First-principles data

1. orthorhombic CaPdAu (Imma): HSE12s average DOS within approximately ±0.2 eV of the Fermi level 0.273 states/eV per atom
2. monoclinic InGa$_{2}$AlN$_{2}$Sb$_{2}$ (Pm): MGGAC average DOS within approximately ±0.2 eV of the Fermi level 0.260 states/eV per atom